DFT results

Within PBEsol, Na2TaNb5O16 [P1] (remark: doubtful: the cell isn't fully relaxed) is found to have a reciprocal of the direction-averaged inverse hole effective mass of 3.081 m_e, a Voigt–Reuss–Hill shear modulus of 54.25 GPa, a VRH-averaged elastic modulus E of 139.3 GPa, a Poisson's ratio (Voigt–Reuss–Hill average) of 0.284 and a polycrystalline longitudinal elastic wave velocity v_l of 5.773 km/s.

Within TASK, ordered AlTe0.5S0.5 [No. 12] is found to have a reciprocal of the direction-averaged inverse hole effective mass of 0.647 m_e.

ordered BeZn1.5Cd0.5S2Te [No. 1] was studied in PBEsol (remark: doubtful), where its reciprocal of the direction-averaged inverse hole effective mass equals 0.484 m_e.

Li2SnMg2Te4 [C2/m] was studied in r2SCAN, where its reciprocal of the direction-averaged inverse hole effective mass equals 0.525 m_e.

ZnHfO3 [No. 148] was studied in PBEsol (remark: doubtful), where its reciprocal of the direction-averaged inverse hole effective mass equals 1.564 m_e.

Within PBEsol, ordered SnSe1.5S0.5 [No. 5] is found to have a reciprocal of the direction-averaged inverse hole effective mass of 0.369 m_e, a Voigt–Reuss–Hill shear modulus of 7.65 GPa, a VRH-averaged elastic modulus E of 19.27 GPa, a frequency of the highest optical mode at Γ in the computed cell of 320.7 cm^-1, a mixing energy relative to SnSe2 and SnS2 in the I-42d structure of 1.272 meV per atom and a Poisson's ratio (Voigt–Reuss–Hill average) of 0.259.

Within r2SCAN, ordered Hg0.2Zn0.8S0.4Se0.6 [No. 160] is found to have a reciprocal of the direction-averaged inverse hole effective mass of 0.336 m_e.

Within HLE16, Sr2CaMgO4 [No. 65] (remark: doubtful) is found to have a reciprocal of the direction-averaged inverse hole effective mass of 1.090 m_e.

PbSr3S4 [No. 123] was studied in LDA, where its reciprocal of the direction-averaged inverse hole effective mass equals 0.200 m_e, its Voigt–Reuss–Hill shear modulus equals 34.80 GPa, its VRH-averaged elastic modulus E equals 87.48 GPa, its c11 equals 106.5 GPa and its c12 equals 55.25 GPa.

CsRbCdZn2O4 [No. 8] was studied in LDA (remark: doubtful), where its reciprocal of the direction-averaged inverse hole effective mass equals 1.663 m_e.

InAlWO6 [No. 163] was studied in r2SCAN+D3(BJ)-ATM, where its reciprocal of the direction-averaged inverse hole effective mass equals 1.754 m_e.

Within vdW-DF-cx, Li2ZnBr2Cl2 [No. 35] (remark: doubtful) is found to have a reciprocal of the direction-averaged inverse hole effective mass of 1.292 m_e.

Within r2SCAN, LuYO3 [No. 10] is found to have a reciprocal of the direction-averaged inverse hole effective mass of 0.972 m_e and a frequency of the highest optical mode at Γ in the computed cell of 604.5 cm^-1.

ordered GaP0.4As0.4Sb0.2 [No. 119] was studied in PBEsol, where its reciprocal of the direction-averaged inverse hole effective mass equals 0.104 m_e, its Voigt–Reuss–Hill shear modulus equals 43.10 GPa, its VRH-averaged elastic modulus E equals 107.5 GPa, its c11 equals 136.9 GPa and its c12 equals 25.16 GPa.

K2HSeI [P21/m] was studied in TM, where its reciprocal of the direction-averaged inverse hole effective mass equals 1.420 m_e.

Within HSEsol, SnZrBr6 [R-3] (remark: doubtful) is found to have a reciprocal of the direction-averaged inverse hole effective mass of 1.157 m_e.

Within PBEsol, Sn3TeSeI2 [No. 8] (remark: doubtful) is found to have a reciprocal of the direction-averaged inverse hole effective mass of 0.309 m_e.

Within PBEsol, SrCaNCl [No. 166] (remark: doubtful) is found to have a reciprocal of the direction-averaged inverse hole effective mass of 2.370 m_e.

Within mBJ, Al2InGa2As5 [Cm] is found to have a reciprocal of the direction-averaged inverse hole effective mass of 0.263 m_e.

Ba2AuAs [No. 166] was studied in AM05 (remark: doubtful), where its reciprocal of the direction-averaged inverse hole effective mass equals 0.797 m_e.

Within r2SCAN, ordered InP0.25As0.75 [No. 121] is found to have a reciprocal of the direction-averaged inverse hole effective mass of 0.060 m_e, a Voigt–Reuss–Hill shear modulus of 30.36 GPa, a VRH-averaged elastic modulus E of 77.98 GPa, a c11 of 86.51 GPa and a c12 of 47.02 GPa.

Within PBEsol, Cu3TaSeS2Te [No. 8] is found to have a reciprocal of the direction-averaged inverse hole effective mass of 0.510 m_e, a Voigt–Reuss–Hill shear modulus of 27.36 GPa, a VRH-averaged elastic modulus E of 67.80 GPa, a frequency of the highest optical mode at Γ in the computed cell of 405.7 cm^-1, a mixing energy relative to Cu3TaS3Te and Cu3TaSe3Te in the R3m structure of -0.504 meV per atom and a Poisson's ratio (Voigt–Reuss–Hill average) of 0.239.

Within r2SCAN, InNbF6 [No. 225] is found to have a reciprocal of the direction-averaged inverse hole effective mass of 1.137 m_e.

ordered Zn0.75Cd0.25Sb2 [No. 1] was studied in PBEsol+D3(BJ), where its reciprocal of the direction-averaged inverse hole effective mass equals 0.327 m_e.

half-Heusler HfPtPb was studied in rSCAN, where its reciprocal of the direction-averaged inverse hole effective mass equals 0.268 m_e.

CaLa2ZrO6 [No. 148] was studied in SG4, where its reciprocal of the direction-averaged inverse hole effective mass equals 1.954 m_e, its Voigt–Reuss–Hill shear modulus equals 56.49 GPa, its VRH-averaged elastic modulus E equals 142.4 GPa, its c11 equals 220.7 GPa and its c12 equals 98.24 GPa.

Cs2MgPbS4 [No. 121] was studied in LDA+SOC, where its reciprocal of the direction-averaged inverse hole effective mass equals 0.604 m_e.

Within r2SCAN, ordered Sc1.5In0.5YN3 [No. 47] is found to have a reciprocal of the direction-averaged inverse hole effective mass of 0.434 m_e.

RbTlO2 [R3m] was studied in r2SCAN (remark: doubtful), where its reciprocal of the direction-averaged inverse hole effective mass equals 1.805 m_e.

Within r2SCAN+rVV10, CaTl2SnSe4 [No. 121] is found to have a reciprocal of the direction-averaged inverse hole effective mass of 0.401 m_e.

Within AK13, Rb2MgI3Cl [No. 71] (remark: doubtful) is found to have a reciprocal of the direction-averaged inverse hole effective mass of 3.903 m_e.

Within MGGAC, NaBO2 [No. 9] (remark: doubtful) is found to have a reciprocal of the direction-averaged inverse hole effective mass of 2.924 m_e.